First-principles data

LDA gives fcc Ar (No. 225) an energy relative to hcp of 0.01 meV per atom. r2SCAN+D3(BJ) predicts that Kr (No. 225) has an energy relative to hcp of 0.01 meV per atom.